CaCu2Zn2 in I4/mmm / r2SCAN / mean Bader basin volume (Ca): 14.1 Å³ / mean Bader basin volume (Cu): 18.0 Å³ / mean Bader basin volume (Zn): 18.4 Å³